Calculated properties

Within r2SCAN ΔSCF on r2SCAN+rVV10 geometries, a Sn atom (in C4H14N3Sn; bonded to 3 N, and to O of the surface) of the adsorbed product of the step O-Sn(NMe2)3* + NH3 → O-Sn(NH2)(NMe2)2* + HNMe2 (earlier: Sn(NMe2)4 binds at O-H and loses NMe2 as HNMe2) on α-cristobalite SiO2(101) with 4.9 single silanols per nm² (coverage 0.61 per nm²) (remark: its lab check passed, but had no case like this; its calibration, in a metal, may not carry over; the product may have lower forms) is found to have a Sn 3d5/2 BE (vs. E_vac of the adsorbate-free surface, one-point calibration to experiment) of 492.72 eV. Within r2SCAN ΔSCF on r2SCAN+rVV10 geometries, a Sn atom (bonded to 4 N) of intact adsorbed Sn(NMe2)4 on bare Si(100), with buckled dimers (p(2×2)) (coverage 0.85 per nm²) (remark: its lab check passed, but had no case like this; its calibration, in a metal, may not carry over; at best metastable, as a reacted form is lower; less sure, as electrons probably drifted into a level that the hole pulls down) is found to have a Sn 3d5/2 BE (vs. E_vac of the adsorbate-free surface, one-point calibration to experiment) of 491.49 eV.